First-principles data

Compound	Space group	Functional	Result
LaNi3Pt2	Cmmm	r²SCAN	ΔEf -0.60 eV/atom
La3AlO6	Cmc21	HSE06	mean atomic volume 15.5 Å^3/atom
TiBrClF	P42mc	r2SCAN+rVV10	ΔEf -2.38 eV/atom
LaNi4Zn	Cmmm	r²SCAN	ΔEf -0.30 eV/atom